| Compound | System | Functional | Remark | ¹⁷O quadrupolar coupling constant C_Q [MHz] |
|---|---|---|---|---|
| a-InGaZnO4 (low density, 5.24 g/cc) | O atom (bonded to 2 In and 1 Ga; 3.93 Å from the defect) at an O vacancy (charge 0; the missing O was bonded to 2 Ga and 1 Zn; nearest metals Zn at 1.5 Å, Ga at 1.5 Å, Ga at 2.6 Å, In at 3.3 Å and In at 3.8 Å) | HSE06 on r²SCAN geometries | such values missed their lab check; a learned potential made the glass; includes a lasting rearrangement of the glass | 5.79 |